DFT results

formula; symmetry; functional; remark; net magnetization [μB per atom]
triclinic Sr2V2O7; -; hybrid DFT (HSE06); -; 0.00
Sr3Al2O6; Cm; DFT (r2SCAN); -; 0.00
orthorhombic MoF6; -; r2SCAN+rVV10; -; 0.00
rubidium zinc chloride Rb2ZnCl4; Pnma, orthorhombic; DFT (r2SCAN); -; 0.00
yttrium selenide Y5Se7; C2/m, monoclinic; r2SCAN+rVV10; -; 0.00
barium germanide BaGe2; Pnma, orthorhombic; r2SCAN+rVV10; -; 0.00
rubidium iron oxide Rb17Fe5O16; Cm, monoclinic; r2SCAN+U; the magnetic order is undecided; 0.13
CdZnTeSe; R3m; DFT (r2SCAN); -; 0.00
antiperovskite Co3SnC; -; DFT (r2SCAN); -; 0.58
Li3Zn2SbO6; C2/m, monoclinic; r2SCANh; -; 0.00
intermetallic LaCo3Ga2; P6/mmm, hexagonal; DFT (r2SCAN); -; 0.00
BaZrTeO6; P-31c, trigonal; hybrid DFT (HSE06); -; 0.00
Ce3SbTe2; P-3m1, trigonal; r2SCAN+rVV10; the magnetic order is undecided; 0.16
intermetallic SrCdTl; C2/m, monoclinic; DFT (r2SCAN); -; 0.00
CaRh; Cmcm; DFT (r2SCAN); the magnetic order is undecided; 0.12
TiNb4Se2S2; C2/m, monoclinic; DFT (r2SCAN); -; 0.00
NaGaGe2O6; C2/c, monoclinic; hybrid DFT (HSE06); -; 0.00
Ag2HgGeTe3S; Cm, monoclinic; r2SCAN+rVV10; -; 0.00
zinc beryllium selenide Zn3BeSe4; R3m, rhombohedral; DFT (r2SCAN); -; 0.00
Al2SbP; I-42d; HSE06+D3; -; 0.00
intermetallic FeCo7; Fm-3m, cubic; revTPSS; -; 1.77
V2BC; Cmcm; DFT (PBEsol); -; 0.00
Ni3In4; C2/m; DFT (r2SCAN); -; 0.00
lanthanum tin telluride La8Sn5Te; I-4, tetragonal; DFT (r2SCAN); the magnetic order is undecided; 0.13
yttrium sulfide Y2S3; C2/m, monoclinic; DFT (r2SCAN); -; 0.00
intermetallic LiSr3Sn; Cmcm, orthorhombic; r2SCAN+rVV10; -; 0.00
ordered Na0.5Li0.5GaSi2O6; C2, monoclinic; DFT (r2SCAN); -; 0.00
intermetallic ZrPd3In2; P-3m1, trigonal; DFT (r2SCAN); -; 0.00
intermetallic MnNi5; Cmmm, orthorhombic; DFT (r2SCAN); -; 1.17
intermetallic Ir2Au; P-3m1, trigonal; DFT (r2SCAN); -; 0.00
SrTa2O6; Pbcn; hybrid DFT (HSE06); -; 0.00
YRhAl; Pnma; DFT (r2SCAN); -; 0.00